fluorinated bixbyite Y2O3(111), with 3.1 bridging F per nm², recoil ejection of O from the surface, kick along the outward normal to the O atom, which has 4 O-Y bonds to the surface and lies 1.78 Å below the highest atom, 1.94 nm² cell at 0 K | r2SCAN molecular dynamics (remark: not checked against measurements) | threshold recoil energy: 11.7 eV | Eth(recoil)/E_removal(frozen atoms): 1.19
initially bare TiN(100), with N replaced by 3 Cl at 2.8 per nm², recoil ejection of Ti from the surface, kick along the outward normal to the Ti atom, which has 1 Ti-N and 4 Ti-Cl bonds to the surface and lies 0.48 Å below the highest atom, 0.71 nm² cell at 0 K | r2SCAN molecular dynamics (remark: not checked against measurements; the free atom's calculated spin isn't the real one's) | threshold recoil energy: 9.52 eV | Eth(recoil)/E_removal(frozen atoms): 0.97
fluorinated monoclinic HfO2(-111), with 18.3 F per nm², then modified (O replaced by 2 F: 2.3 per nm²), recoil ejection of HfF2 from the surface, kick along the outward normal to the group HfF2 as a whole, which has 5 Hf-F bonds to the surface and whose Hf lies 1.52 Å below the highest atom, 1.31 nm² cell at 0 K | r2SCAN molecular dynamics (remark: not checked against measurements; may be off, as the trajectory didn't conserve energy well; a weaker kick sends it skimming sideways, and might free it in the end; the threshold for a recoil of one of its atoms alone could be quite different) | threshold recoil energy for ejection of Hf as HfF₄: 9.55 eV
clean Mo(100) + 1.3 S/nm², recoil ejection of Mo from the surface, kick along the outward normal to the Mo atom, which has 9 Mo-Mo and 1 Mo-S bonds to the surface and lies 1.42 Å below the highest atom, 0.79 nm² cell at 0 K | r2SCAN molecular dynamics (remark: this method missed its lab check on differences between elements' cohesive energies; may be off, as the trajectory didn't conserve energy well; r2SCAN probably overstates the slab's magnetism; it probably has to squeeze past another atom) | threshold recoil energy: 7.29 eV | Eth(recoil)/E_removal(frozen atoms): 1.10
Pt(111), with a quarter layer of O in fcc hollows (2×2), recoil ejection of O from the surface, kick along the outward normal to the O atom, which has 3 O-Pt bonds to the surface and is outermost, 1.07 nm² cell at 0 K | r2SCAN molecular dynamics (remark: this method missed its lab check on differences between elements' cohesive energies) | threshold recoil energy: 4.31 eV | Eth(recoil)/E_removal(frozen atoms): 1.01
surface formed when 1.6 F atoms per nm² are added to clean Ge(100) with p(2×2) dimer buckling, recoil ejection of F from the surface, kick along the outward normal to the F atom, which has 1 F-Ge bond to the surface and is outermost, 1.28 nm² cell at 0 K | r2SCAN molecular dynamics (remark: this method missed its lab check on differences between elements' cohesive energies) | threshold recoil energy: 5.06 eV | Eth(recoil)/E_removal(frozen atoms): 1.05